Crystal, System, Theory, Remark, Depth z of the projectile 33.2 fs into the simulation [Å], Depth z of the projectile 38.6 fs into the simulation [Å], Depth z of the projectile 62.6 fs into the simulation [Å], Depth z of the projectile 125.6 fs into the simulation [Å], Depth z of the projectile 237.1 fs into the simulation [Å], Depth z of the projectile 343.9 fs into the simulation [Å]
Si(100)-(2×1) with F-saturated dimers (1 F on each dimer Si), "one impact of a neutral 25 eV Cl atom, incident along the surface normal, on a trajectory passing 1.31 Å from the Si atom 2.5 Å below the top and 0.63 Å from the Si atom 3.9 Å below the top, substrate at 0 K, depth measured down from the topmost host atom, negative above it", r2SCAN molecular dynamics, "one trajectory, not a mean", -0.20, 0.43, 2.52, 3.50, 4.06, 1.94